{"compound": "ordered GeSe0.75S0.25", "space_group": "P-1", "system": "As(Se), an ordered alloy, on the 2i site with 3 Ge neighbours at a mean 2.57 Å, in the growth that favours it most, with chemical potentials relative to the elements of -0.16 eV for As and -0.48 eV for Se", "method": "r²SCAN+rVV10 with HSE06 band edges", "remark": "not checked against measurements", "defect formation energy ΔHD,q (q = +1, EF = EV) [eV]": 1.26, "defect formation energy ΔHD,q (q = 0, EF = EV) [eV]": 1.21, "defect formation energy ΔHD,q (q = -1, EF = EV) [eV]": 1.27, "formation energy for EF in the middle of the band gap [eV]": 0.54}
{"compound": "amorphous oxide with a metal composition of In:Ga:Zn = 4:2:3", "system": "O atom (neighbours Ga at 1.84 Å (which has 4 O), Ga at 1.84 Å (4 O), Zn at 1.99 Å (4 O)), defect-free, quenched sample 3", "method": "r²SCAN", "remark": "not checked against measurements; a learned potential made the glass", "O 1s binding energy shift in the initial-state approximation, relative to the O mean in the pristine film [eV]": 0.44}
{"compound": "clean Mo(110)", "system": "pentanenitrile adsorbed, 1.12 nm² cell, gas at 10 Pa", "method": "transition-state theory on r²SCAN+rVV10", "log10 of the equilibrium fractional coverage by the intact molecule at 250 °C, ignoring reactions": 0.0}
{"compound": "amorphous Al2O3 with 7.2 OH per nm²", "system": "C atom (bonded to 2 O and C) of intact adsorbed acetic acid, coverage 0.90 per nm²", "method": "PBEsol ΔSCF on r²SCAN+rVV10 geometries", "remark": "not checked against measurements; one small patch, and a learned potential made the glass; the surface is metastable, as it has a lower form; less sure, as electrons probably drifted into a level that the hole pulls down", "C 1s binding energy minus that of C bonded to 2 O and C in gaseous AcOH [eV]": -0.26}
{"compound": "amorphous indium-zinc oxide (1:5 In:Zn)", "system": "Zn atom (bonded to 4 O; 3.76 Å from the defect) at interstitial H (charge -1; as H on metal; nearest metals Zn at 1.6 Å, Zn at 1.7 Å, Zn at 2.7 Å, Zn at 2.8 Å and In at 2.8 Å)", "method": "LAK on r²SCAN geometries", "remark": "such values missed their lab check; a learned potential made the glass; usually not the lowest form at this charge", "QCC C_Q for Zn-67 [MHz]": -28.7}
{"compound": "gas-phase dissociation Mo(iPr)F5 → Mo(iPr)F4 + F", "method": "PBE0-D3(BJ)//ωB97X-D3(BJ)", "remark": "not checked against measurements", "BDE at 0 K [eV]": 3.27}
{"compound": "bare Mo(110) against ZrO2(-111) (monoclinic, hydroxylated, 4.5 bridging OH per nm²)", "system": "initial uptake of MoO2Cl2 after the inhibitor 3-hexyne (100 Pa; a layer with a one-molecule gap in each cell wherever it stays), precursor at 10 Pa", "method": "transition-state theory on optB88-vdW//r²SCAN+rVV10 (no better than guessing on published processes)", "remark": "r2SCAN+rVV10 missed its lab check on sticking probabilities; first steps on ideal surfaces, not a film's selectivity; this approach missed its lab check on selectivity; uptake on Mo(110) may be too high; uptake on ZrO2 is rough", "log10 uptake rate on Mo(110) minus log10 uptake rate on ZrO2 at 250 °C": 0.0, "log10 uptake rate on Mo(110) minus log10 uptake rate on ZrO2 at 400 °C": 0.0, "log10 uptake rate on Mo(110) minus log10 uptake rate on ZrO2 at 550 °C": 0.0}
{"compound": "gas-phase reaction GaH2Br → GaHBr + H", "method": "r²SCAN-D4//PBE0-D3(BJ)", "remark": "not checked against measurements", "DH_298 (bond dissociation enthalpy) [kJ/mol]": 313.5}
{"compound": "gaseous Zr(NHMe)4", "system": "name: tetrakis(methylamido)zirconium", "method": "ωB97X-D3(BJ)", "Hirshfeld charge on Zr [e]": 0.70, "least positive Hirshfeld charge on one methylamido ligand [e]": -0.18, "most positive Hirshfeld charge on one methylamido ligand [e]": -0.15}
{"compound": "amorphous oxide with a metal composition of In:Ga:Zn = 5:1:6", "system": "O atom (neighbours Zn at 2.12 Å (which has 4 O), In at 2.13 Å (5 O), In at 2.16 Å (5 O), Zn at 2.17 Å (5 O); 2.27 Å from the defect) at an O vacancy (charge +2; the missing O was bonded to 1 In and 3 Zn; nearest metals Zn at 2.0 Å, In at 2.3 Å, Zn at 2.4 Å, Zn at 2.5 Å and In at 3.6 Å)", "method": "r²SCAN", "remark": "not checked against measurements; a learned potential made the glass; without the cell's charged background, about 0.2 eV higher per unit of positive charge; with the core hole its sign may differ", "O 1s binding energy shift in the initial-state approximation, relative to the O mean in the pristine film [eV]": 0.49, "O 1s binding energy shift in the initial-state approximation, relative to the same atom without the defect [eV]": 0.85}
{"compound": "first intermediate in the aqueous cleavage of the Si-N bond of Si(NH2)3-NHSi(OH)3 (a cluster model of silicon nitride) by acid hydrolysis with H3O⁺", "system": "3 further explicit waters, etchant at 1 mol/L, associative path; at this point: adduct", "method": "B3LYP-D4/C-PCM", "Si(central)–N(leaving) bond length [Å]": 1.738, "silicon–oxygen distance in the new bond [Å]": 1.954, "angle of the new bond relative to the bond to the leaving group [degrees]": 87}
{"compound": "an isolated pair of neutral P and Hf atoms", "system": "lowest electronic state found, relative to the separate atoms", "method": "scalar-relativistic PBE0", "remark": "not checked against measurements", "energy relative to the separated atoms at R = 0.6 Å [eV]": 826.0, "energy relative to the separated atoms at R = 0.7 Å [eV]": 485.4, "energy relative to the separated atoms at R = 0.8 Å [eV]": 301.3}
{"compound": "gas-phase reaction NbOCl3 → NbOCl2 + Cl", "method": "a collision-limit estimate on ωB97M-V//PBE0-D3(BJ) with Lindemann falloff", "remark": "not checked against measurements", "log₁₀ kub (s⁻¹), upper bound at T = 300 °C and p(N2) = 100 Pa": -22.4}
{"compound": "O–Ca pair (neutral atoms, isolated)", "system": "lowest electronic state found, head-on collision, by centre-of-mass energy", "method": "scalar-relativistic CCSD(T)", "remark": "not checked against measurements", "classical turning point at 1 eV [Å]": 1.367, "classical turning point at 3 eV [Å]": 1.304, "classical turning point at 10 eV [Å]": 1.156, "classical turning point at 30 eV [Å]": 0.960, "classical turning point at 300 eV [Å]": 0.561, "classical turning point at 1000 eV [Å]": 0.3547}
{"compound": "the reaction Ti(CH3)Cl3* + AlI3* → Ti(CH3)Cl2* + AlClI3* on Al-terminated γ-TiAl(110)", "method": "harmonic transition-state theory on rev-vdW-DF2", "remark": "this method missed its lab check on barriers; a bond is so stretched that an adsorbate may be little more than its pieces; the program warned about an electronic state; the path may rise further; only an estimate, as no saddle converged; a reactant or product has no intact minimum; further bonds break past the saddle", "common logarithm of the rate constant of the back reaction in s⁻¹ per site, at 300 °C and unit coverages": 3.8}
{"compound": "amorphous InGaZnO4", "system": "O atom (bonded to 1 In, 2 Ga and 1 Zn; 3.13 Å from the defect) at an O vacancy (charge 0; the missing O was bonded to 3 In and 1 Ga; nearest metals In at 1.8 Å, In at 2.0 Å, In at 2.2 Å, Ga at 2.4 Å and Ga at 3.3 Å)", "method": "r²SCAN", "remark": "such values missed their lab check; a learned potential made the glass", "¹⁷O NMR quadrupolar coupling parameter C_Q [MHz]": 2.34, "electric-field-gradient (EFG) asymmetry η": 0.28}